{"compound": "[Cu(C6H4N3)(H2O)] in aqueous solution", "system": "linear, singlet, ligand bound by 1 ring N; ligand, in any protonation state: benzotriazole", "method": "B3LYP-D4/C-PCM with no outer waters", "highest harmonic wavenumber [cm-1]": 3798}
{"compound": "NbAs", "space_group": "I41md", "system": "free-standing 0.61 nm diameter [110] nanowire, 8 atoms per repeat, as Nb4As4", "method": "RPBE on rescaled r2SCAN geometries", "remark": "this method missed its lab check on elements' work functions; partly reconstructed from the ideal cut", "work function [eV]": 4.18}
{"compound": "gallium nitride", "system": "Co interstitial (Co_i), in its lowest form at each charge", "method": "HSE06", "remark": "not checked against measurements", "change in formation energy at a hydrostatic volume change of -1.5% (charge +1, Fermi level at the valence band top) [meV]": 183, "change in formation energy at a hydrostatic volume change of +1.5% (charge +1, Fermi level at the valence band top) [meV]": -176, "change in formation energy at -2% biaxial strain in the (001) plane (charge +1, Fermi level at the valence band top) [meV]": 541, "change in formation energy at +2% biaxial strain in the (001) plane (charge +1, Fermi level at the valence band top) [meV]": -359, "change in formation energy at -1% strain under uniaxial stress along [100] (charge +1, Fermi level at the valence band top) [meV]": 124, "change in formation energy at +1% strain under uniaxial stress along [100] (charge +1, Fermi level at the valence band top) [meV]": -52}
{"compound": "gas-phase reaction [GeI2]2 → 2 GeI2", "method": "a collision-limit estimate on CCSD(T)//PBE0-D3(BJ)", "remark": "not checked against measurements", "log10 of an upper bound on the high-pressure rate constant in s⁻¹ (200 °C)": 8.9, "log10 of an upper bound on the high-pressure rate constant in s⁻¹ (300 °C)": 10.7, "log10 of an upper bound on the high-pressure rate constant in s⁻¹ (400 °C)": 12.0}
{"compound": "tetragonal (P42/nmc) HfO2 with Y on 6.25% of the cation sites and compensating vacancies on 1.56% of the O sites", "system": "clamped to the polar phase's (001) plane at +1% biaxial strain, in its own lowest orientation, one quasi-random Hf30Y2O63 cell", "method": "LDA", "remark": "the same calculation in r2SCAN+rVV10 missed its lab check; the tetragonal cell is distorted, and is tetragonal only on average", "mean static permittivity (at fixed strain)": 32.1, "static permittivity normal to the film (at fixed strain, with its fourfold axis in the film's plane)": 33.9, "lowest principal static permittivity (at fixed strain)": 17.9, "middle principal static permittivity (at fixed strain)": 28.6, "highest principal static permittivity (at fixed strain)": 49.6}
{"compound": "atomic P adsorbed on Ni/Si-terminated NiSi(010) (axes b < a < c)", "method": "RPBE//rev-vdW-DF2", "remark": "the same calculation in rev-vdW-DF2 missed its lab check", "formation energy (against PH3(g) and H2(g)) [eV]": -1.07}
{"compound": "CNC(CH3)(O)NC* → CNC(CH3)NC* + O* on Rh(111)", "method": "RPBE//rev-vdW-DF2", "remark": "not checked against measurements", "reaction energy (each species adsorbed separately) [eV]": -1.54}
{"compound": "the reaction CCN* → C2* + N* on Si-terminated TaSi2(10-12)", "method": "optB88-vdW//rev-vdW-DF2", "remark": "not checked against measurements; the surface itself rearranges", "reaction energy (each species adsorbed separately) [eV]": -0.38}
{"compound": "reaction SiN(C(CH3)(NCH(CH3)2))(CH(CH3)2)* → iPr-amd* + Si* on Cu(111)", "system": "iPr-amd: N,N'-diisopropylacetamidinate", "method": "rev-vdW-DF2", "remark": "this method missed its lab check", "activation barrier from the adsorbed reactant [eV]": 0.85}
{"compound": "reaction PBr⁻(g) → P(g) + Br⁻(g)", "method": "ωB97M-V//ωB97X-D3(BJ)", "remark": "not checked against measurements", "dissociation energy at 0 K [eV]": 0.83}
{"compound": "cubic Laves phase Al2Lu", "space_group": "Fd-3m", "system": "r2SCAN structure", "method": "r2SCAN with spin–orbit coupling", "mean Fermi velocity [×10⁵ m/s]": 5.40}
{"compound": "W", "space_group": "Im-3m", "system": "free-standing 1.75 nm thick (100) film, 11 atomic layers", "method": "r2SCAN", "density of states at the Fermi level [states/(eV atom)]": 0.655}